DFT results

r2SCAN gives substitutional Co on Sc sites at the Al3Sc(111)/O-terminated α-quartz SiO2(0001) coincidence interface (areal solute density 1/0.87 nm⁻², commensurate 3:4 surface cells, θ = 30°, ε(SiO2) = 1.7%, 1.7%) (remark: not checked against measurements; an idealized interface, with no sites tried inside the SiO2; the partner has distorted; a lower structure may exist; the solute relaxes over 1 Å off that site) a segregation energy from a substitutional site in bulk Al3Sc (negative if bound) (most stable site) of -1.43 eV.